Simulation summary

- InGa2B3Sb6 (P3m1, #156): r2SCAN+rVV10 average DOS within approximately ±0.4 eV of the Fermi level 0.401 states/eV per atom
- Ir2Al9 (P21/c), -1.2% uniaxial strain along [001]: LDA average DOS within approximately ±0.4 eV of the Fermi level 0.223 states/eV per atom
- ordered TaSe1.25S0.75 (Cm, #8): r2SCAN+D3(BJ) average DOS within approximately ±0.4 eV of the Fermi level 0.521 states/eV per atom
- SbVS4 (P63/mmc, #194), using the SbVSe4 cell parameters: PBE+D3(BJ) average DOS within approximately ±0.4 eV of the Fermi level 0.668 states/eV per atom, near-E_F spin polarization 55.13 %, max. atomic spin moment m_s 1.121 μ_B
- ZrHfAl4C5 (R3m, #160), under biaxial strain of -3% in the (0001) plane: LDA (VWN) average DOS within approximately ±0.4 eV of the Fermi level 0.166 states/eV per atom
- NbNi3Li2O8 (P63mc, #186), -4.5% biaxial strain parallel to (0001), zero out-of-plane strain: PBE (remark: doubtful: the average over energy may be far from the value at the Fermi level itself, and can even change the other way) average DOS within approximately ±0.4 eV of the Fermi level 0.375 states/eV per atom, near-E_F spin polarization 83.14 %
- ordered In1.5Al1.5N2As (P3m1, #156): r2SCAN+D3(BJ) average DOS within approximately ±0.4 eV of the Fermi level 0.238 states/eV per atom
- Si8GeCSn6 (Cm, #8), +2.4% strain along the [001] axis, no transverse cell relaxation: PBE average DOS within approximately ±0.4 eV of the Fermi level 0.211 states/eV per atom, strain-induced change in total energy 3.453 meV per atom, stress along the uniaxial loading direction (positive for tension) 2.063 GPa
- PdFe2Ru (P4/mmm, #123): PBEsol (remark: doubtful) average DOS within approximately ±0.4 eV of the Fermi level 1.264 states/eV per atom, max. atomic spin moment m_s 2.824 μ_B
- simple cubic Sb: PBE (remark: doubtful) average DOS within approximately ±0.4 eV of the Fermi level 0.487 states/eV per atom
- Cr5Te8 (P-3m1, #164), under biaxial strain of -1% in the (0001) plane: PBE average DOS within approximately ±0.4 eV of the Fermi level 0.430 states/eV per atom, near-E_F spin polarization 68.29 %, max. atomic spin moment m_s 3.096 μ_B, strain-induced change in total energy 1.214 meV per atom, average in-plane stress (σ_xx + σ_yy)/2 (tensile > 0) -0.814 GPa
- ZnSnCaO3 (P4mm, #99): LDA+U average DOS within approximately ±0.4 eV of the Fermi level 0.050 states/eV per atom